Simulation summary

A H–F defect pair ($\mathrm{H_{i}}$–$\mathrm{F_{O}}$) in cubic Y$_2$O$_3$ (space group Ia-3) (in its lowest form at each charge) was studied in r2SCAN meta-GGA (remark: the pair may not be bound; not checked against measurements), where its relaxation volume (charge +2, Fermi level at the valence band top) equals 4.8 Å³, its relaxation volume (charge +2, Fermi level at the conduction band bottom) equals 13.5 Å³, its slope of the formation energy with tensile biaxial strain in the (001) plane (charge +2, Fermi level at the valence band top, minimum over orientations) equals -67 meV/%, its slope of the formation energy with tensile biaxial strain in the (001) plane (charge +2, Fermi level at the valence band top, maximum over orientations) equals -14 meV/%, its slope of the formation energy with tensile strain under uniaxial stress along [110] (charge +2, Fermi level at the valence band top, minimum over orientations) equals -34 meV/% and its slope of the formation energy with tensile strain under uniaxial stress along [110] (charge +2, Fermi level at the valence band top, maximum over orientations) equals 9 meV/%.